| Crystal | Symmetry | System | Method | Remark | Result |
|---|---|---|---|---|---|
| ordered Mo$_{2.5}$W$_{0.5}$Pt | C2/m, #12 | - | HSEsol | - | DOS near E$_F$ (about ±0.4 eV) 0.615 states/eV per atom; excess enthalpy over a mechanical mixture of P2/m Mo$_3$Pt and P2/m W$_3$Pt -1.311 meV atom⁻¹ |
| SnMoO4 | I41md | - | r²SCAN | not the ground state | DOS near E$_F$ (about ±0.4 eV) 0.158 states/eV per atom; spin polarization near E$_F$ 99.41 %; largest local magnetic moment (spin contribution) 1.317 Bohr magnetons |
| HfPd$_2$Al | P4/mmm, #123 | - | GGA-PBEsol | - | DOS near E$_F$ (about ±0.4 eV) 0.637 states/eV per atom; G$_{VRH}$ 40.96 GPa; VRH Young's modulus 113.6 GPa; highest phonon frequency at q = 0 for the cell used in the calculation 282.2 cm^-1; ΔE relative to Fm-3m 52.42 meV atom⁻¹; VRH Poisson's ratio 0.387 |
| Ta$_8$MnMo | P-1, #2 | - | GGA-PBEsol | - | DOS near E$_F$ (about ±0.4 eV) 0.921 states/eV per atom; G$_{VRH}$ 67.44 GPa; VRH Young's modulus 183.6 GPa; highest phonon frequency at q = 0 for the cell used in the calculation 232.1 cm^-1; excess enthalpy over a mechanical mixture of I4/m Ta$_4$Mo and I4/m Ta$_4$Mn 4.732 meV atom⁻¹; VRH Poisson's ratio 0.361 |
| VTa3Nb2C6 | P3m1 | on the lattice of HfTa3Nb2C6 | AM05 | - | DOS near E$_F$ (about ±0.4 eV) 0.394 states/eV per atom |
| Y3AuZn2 | P-3m1 | - | GGA-PBEsol | - | DOS near E$_F$ (about ±0.4 eV) 0.822 states/eV per atom; G$_{VRH}$ 32.71 GPa; VRH Young's modulus 85.88 GPa; elastic stiffness c11 126.5 GPa; elastic stiffness c12 55.30 GPa; elastic stiffness c13 49.65 GPa |
| rock-salt scandium monosulphide | Fm-3m, #225 | - | GGA-PBEsol | - | DOS near E$_F$ (about ±0.4 eV) 0.518 states/eV per atom |
| RhPt$_2$Al$_2$ | C2/m, #12 | - | TM | - | DOS near E$_F$ (about ±0.4 eV) 0.230 states/eV per atom |
| SrNi$_2$Al$_9$ | P6/mmm, #191 | - | rMS-RPBEl | - | DOS near E$_F$ (about ±0.4 eV) 0.351 states/eV per atom |
| BaSr$_2$Sc$_3$Sn$_3$H$_3$ | R32, #155 | - | rev-vdW-DF2 | - | DOS near E$_F$ (about ±0.4 eV) 0.489 states/eV per atom |
| CrNi$_4$ | I4/m, #87 | - | LDA (VWN) | - | DOS near E$_F$ (about ±0.4 eV) 1.357 states/eV per atom |
| Y$_5$N | C2/m, #12 | - | AM05 | - | DOS near E$_F$ (about ±0.4 eV) 1.076 states/eV per atom |
| MgCdMn4Te6 | P3m1 | on the lattice of MgCdZn4Te6 | GGA-PBEsol | - | DOS near E$_F$ (about ±0.4 eV) 0.452 states/eV per atom; spin polarization near E$_F$ -58.64 %; largest local magnetic moment (spin contribution) 4.328 Bohr magnetons |
| ZrMo$_2$N$_3$ | P-6m2, #187 | - | HSE | - | DOS near E$_F$ (about ±0.4 eV) 0.317 states/eV per atom |
| Zr$_3$PdPt$_2$Zn$_3$In$_3$ | Imm2, #44 | - | BEEF-vdW | - | DOS near E$_F$ (about ±0.4 eV) 0.382 states/eV per atom |
| Ni$_3$PtAu$_4$ | R-3m, #166 | - | r²SCAN | - | DOS near E$_F$ (about ±0.4 eV) 0.764 states/eV per atom; spin polarization near E$_F$ -59.33 %; highest phonon frequency at q = 0 for the cell used in the calculation 214.9 cm^-1; largest local magnetic moment (spin contribution) 0.836 Bohr magnetons; excess enthalpy over a mechanical mixture of R-3m PtAu and R-3m NiAu -6.453 meV atom⁻¹ |